{"compound": "alpha-Na2Cr2O7", "system": "Cl_{O} defect (site 1 of 7), 1 out of 28", "method": "LDA", "theoretical occupied-unoccupied gap [eV]": 0.679}